Simulation summary

Within transition-state theory on optB88-vdW//r²SCAN+rVV10, the reaction Ru(tmm)(CO)3 → Ru(tmm)(CO)2* + CO (Ru(tmm)(CO)3 = tricarbonyl(trimethylenemethane)ruthenium) at a full inhibitor layer of benzoic acid (bound by PhCOOH + OH* → C7H5O2* + H2O; 0.7 per nm²) on methylated amorphous SiO2 (a model of SiOCH), with 2.8 Si-CH3 and 1.4 OH per nm² (1.45 nm² cell, gas at 10 Pa) (remark: not checked against measurements; one patch of a glass that a learned potential made; the slab may have a lower form; with estimated vibrations) is found to have a common logarithm of the net per-site reaction rate in s⁻¹ at 150 °C, competition from other reactions ignored of -11.0, a common logarithm of the net per-site reaction rate in s⁻¹ at 250 °C, competition from other reactions ignored of -9.0 and a common logarithm of the net per-site reaction rate in s⁻¹ at 350 °C, competition from other reactions ignored of -7.7.
Within transition-state theory on r²SCAN+rVV10, the reaction [C5H7O2]* + TiCl4 → Cl* + [C5H7O2]TiCl3 at a full inhibitor layer of acetylacetone (enol) (bound by Hacac + NH2* → C5H7O2* + NH3; 3.4 per nm²) on amorphous Si3N4 with 4.3 NH2 and 4.3 NH per nm² (1.16 nm² cell, gas at 10 Pa) (remark: not checked against measurements; a higher saddle may lie on the way; its edge-sharing tetrahedra may be unusually reactive; one patch of a glass that a learned potential made; the slab has a lower form; with estimated vibrations) is found to have a common logarithm of the net per-site reaction rate in s⁻¹ at 150 °C, competition from other reactions ignored of -30.6, a common logarithm of the net per-site reaction rate in s⁻¹ at 250 °C, competition from other reactions ignored of -24.7 and a common logarithm of the net per-site reaction rate in s⁻¹ at 350 °C, competition from other reactions ignored of -20.7.